1. BaCaGeS4 (space group P21/m), electrons: HSE06 with spin–orbit coupling Seebeck coefficient (1e+18 cm⁻³ doping, 300 K) -470 μV K⁻¹, Seebeck coefficient (1e+19 cm⁻³ doping, 300 K) -276 μV K⁻¹, Seebeck coefficient (1e+20 cm⁻³ doping, 300 K) -120 μV K⁻¹, Seebeck coefficient (1e+21 cm⁻³ doping, 300 K) -56 μV K⁻¹
2. LiLa2NbO6 (space group P21/c), holes: r2SCAN with spin–orbit coupling Seebeck coefficient (1e+18 cm⁻³ doping, 300 K) 780 μV K⁻¹, Seebeck coefficient (1e+19 cm⁻³ doping, 300 K) 582 μV K⁻¹, Seebeck coefficient (1e+20 cm⁻³ doping, 300 K) 384 μV K⁻¹, Seebeck coefficient (1e+21 cm⁻³ doping, 300 K) 187 μV K⁻¹
3. Ca4P2Se (space group Fd-3m, #227), conduction-band electrons: r2SCAN with spin–orbit coupling Seebeck coefficient (1e+18 cm⁻³ doping, 300 K) -406 μV K⁻¹, Seebeck coefficient (1e+19 cm⁻³ doping, 300 K) -216 μV K⁻¹, Seebeck coefficient (1e+20 cm⁻³ doping, 300 K) -72 μV K⁻¹
4. Ba3SiS5 (space group I4/mcm, #140), hole transport: r2SCAN with spin–orbit coupling Seebeck coefficient (1e+18 cm⁻³ doping, 300 K) 488 μV K⁻¹, Seebeck coefficient (1e+19 cm⁻³ doping, 300 K) 296 μV K⁻¹, Seebeck coefficient (1e+20 cm⁻³ doping, 300 K) 152 μV K⁻¹, Seebeck coefficient (1e+21 cm⁻³ doping, 300 K) 59 μV K⁻¹
5. LaScTeO6 (space group P-31c, #163), hole transport: HSE06 with spin–orbit coupling Seebeck coefficient (1e+18 cm⁻³ doping, 300 K) 710 μV K⁻¹, Seebeck coefficient (1e+19 cm⁻³ doping, 300 K) 511 μV K⁻¹, Seebeck coefficient (1e+20 cm⁻³ doping, 300 K) 315 μV K⁻¹, Seebeck coefficient (1e+21 cm⁻³ doping, 300 K) 133 μV K⁻¹
6. Lu4Hf3O12 (space group P-1, #2), hole transport: r2SCAN with spin–orbit coupling (remark: The holes are so heavy that they may hop rather than move in bands, which the calculation assumes) Seebeck coefficient (1e+18 cm⁻³ doping, 300 K) 769 μV K⁻¹, Seebeck coefficient (1e+19 cm⁻³ doping, 300 K) 571 μV K⁻¹, Seebeck coefficient (1e+20 cm⁻³ doping, 300 K) 373 μV K⁻¹, Seebeck coefficient (1e+21 cm⁻³ doping, 300 K) 180 μV K⁻¹
7. rhombohedral bismuth(III) telluride (space group R-3m, #166), conduction-band electrons: r2SCAN with spin–orbit coupling (remark: The undoped crystal's own electrons and holes change the coefficient by 10 μV/K or more up to 10¹⁹ per cm³ at 300 K, up to 10¹⁹ at 600 K and up to 10²⁰ at 900 K, and the second set's often at heavier doping and lower temperature too. Those values, of which some even have their sign reversed, hang on the gap, and on giving electrons and holes the same relaxation time. r2SCAN usually makes a gap too narrow. HSE06 gives these bands a gap of 0.10 eV) Seebeck coefficient (1e+18 cm⁻³ doping, 300 K) -21 μV K⁻¹, Seebeck coefficient (1e+19 cm⁻³ doping, 300 K) -178 μV K⁻¹, Seebeck coefficient (1e+20 cm⁻³ doping, 300 K) -56 μV K⁻¹
8. C2H6N4NaO4P (space group C2/c, #15), conduction-band electrons: r2SCAN with spin–orbit coupling Seebeck coefficient (1e+18 cm⁻³ doping, 300 K) -589 μV K⁻¹, Seebeck coefficient (1e+19 cm⁻³ doping, 300 K) -391 μV K⁻¹, Seebeck coefficient (1e+20 cm⁻³ doping, 300 K) -198 μV K⁻¹, Seebeck coefficient (1e+21 cm⁻³ doping, 300 K) -49 μV K⁻¹